First-principles data

When the reaction O-H* + O-AlMe(OiPr)* → (O)2Al(OiPr)* + CH4 (later ligand exchange; following O-H* + AlMe2(OiPr) → O-AlMe(OiPr)* + CH4; the grafted Al is bonded to one O and one OH of the surface) on monoclinic HfO2(-111) with hydroxyl coverages of 2.3 OH/nm² (terminal) and 2.3 OH/nm² (bridging) (periodic surface cell, 1.31 nm²) is calculated with transition-state theory on HSE06-D3(BJ)//r²SCAN+rVV10 (remark: r2SCAN+rVV10 missed its lab check on barriers), the log10 of the rate constant of crossing the barrier in s⁻¹ (100 °C) is -9.6, the log10 of the rate constant of crossing the barrier in s⁻¹ (200 °C) is -4.8, the log10 of the rate constant of crossing the barrier in s⁻¹ (300 °C) is -1.7 and the log10 of the rate constant of crossing the barrier in s⁻¹ (400 °C) is 0.5.
When the etch step (*O)3SiF + HF(g) + H2O(g) → (*O)2SiF2 + *OH + H2O(g) (HF breaking the Si-O back bond, with H2O as the proton's relay; biaxially strained by -4%) on hydroxylated α-cristobalite SiO2(101) (4.9 OH/nm², single silanols) (supercell cross-section 1.50 nm²) is calculated with transition-state theory on RPBE//r²SCAN+rVV10 (remark: r2SCAN+rVV10 missed its lab check on barriers), the log10 of the rate constant of crossing the barrier in s⁻¹ (from the adsorbed state, 25 °C) is -17.9, the log10 of the rate constant of crossing the barrier in s⁻¹ (from the adsorbed state, 250 °C) is -5.1 and the log10 of the rate constant of crossing the barrier in s⁻¹ (from the adsorbed state, 600 °C) is 1.7.
We ran transition-state theory on RPBE//r²SCAN+rVV10 on the reaction PHC(CH3)3* → PC(CH3)3* + H* (decomposition of an adsorbed fragment; the group's H moves to a surface Ge atom that is three or more bonds from its site, and its P atom bonds to a surface Si atom that is two bonds from its site) at the two atoms of one dimer (Si-PHC(CH3)3 and Si-H) on otherwise clean Si0.5Ge0.5(001)-2×1, strained to the lattice of Si (−2.0%) (2.36 nm² cell) (remark: r2SCAN+rVV10 missed its lab check on barriers; may be too high, as neighbouring dimers tilt alike at a saddle; one random arrangement of the alloy) and found that its log10 of the rate constant of crossing the barrier in s⁻¹ (400 °C) is 7.9, its log10 of the rate constant of crossing the barrier in s⁻¹ (600 °C) is 9.0, its log10 of the rate constant of crossing the barrier in s⁻¹ (800 °C) is 9.7 and its log10 of the rate constant of crossing the barrier in s⁻¹ (1000 °C) is 10.3.
We ran transition-state theory on rev-vdW-DF2//r²SCAN+rVV10 on the etch step (*Si)2(*SiH)Si(NH2) + HF(g) + H2O(g) → (*Si)2SiF(NH2) + *SiH2 + H2O(g) (HF breaking the Si-Si dimer bond, with H2O as the proton's relay) on Si(100)-2×1 with each dimer capped by one NH2 and one H and all NH2 aligned along one side of the row (supercell cross-section 1.18 nm²) (remark: r2SCAN+rVV10 missed its lab check on barriers) and found that its log10 of the rate constant of crossing the barrier in s⁻¹ (from the adsorbed state, 25 °C) is -19.0, its log10 of the rate constant of crossing the barrier in s⁻¹ (from the adsorbed state, 250 °C) is -5.3 and its log10 of the rate constant of crossing the barrier in s⁻¹ (from the adsorbed state, 600 °C) is 2.1.
When the reaction SnH2* → Sn* + H2(g) (elimination from an adsorbed fragment; the group's H leaves with one of its own H atoms) bridging neighbouring atoms of two dimers in one row (Ge and Ge) on otherwise H-terminated Ge(001)-(2×1) (periodic surface cell, 2.56 nm²) is calculated with transition-state theory on HSE06-D3(BJ)//r²SCAN+rVV10 with a CCSD(T) cluster correction (remark: not checked against measurements), the log10 of the rate constant of crossing the barrier in s⁻¹ (300 °C) is -0.9, the log10 of the rate constant of crossing the barrier in s⁻¹ (400 °C) is 1.2 and the log10 of the rate constant of crossing the barrier in s⁻¹ (500 °C) is 2.8.
We ran transition-state theory on r²SCAN+rVV10 on the etch step (*N)2SiF2 + HCl(g) + NH3(g) → (*N)SiClF2 + *NH + NH3(g) (HCl breaking the Si-N back bond, with NH3 as the proton's relay; once the site has reacted with 1 HF; the site also has a dative bond to *NH2) on β-Si3N4(0001) with 6.0 NH2 and 6.0 NH per nm² (1.50 nm² cell) (remark: this method missed its lab check on barriers; a higher saddle may lie on the way; other bonds change too; the saddle covers only a later part of the step) and found that its log10 of the rate constant of crossing the barrier in s⁻¹ (from the adsorbed state, 25 °C) is -35.4, its log10 of the rate constant of crossing the barrier in s⁻¹ (from the adsorbed state, 250 °C) is -15.4 and its log10 of the rate constant of crossing the barrier in s⁻¹ (from the adsorbed state, 600 °C) is -4.9.